| formula | space group | method | enthalpy of formation [eV atom⁻¹] |
|---|---|---|---|
| Ni6Zn2C (nickel zinc carbide) | Fm-3m | MS-PBEl | -0.13 |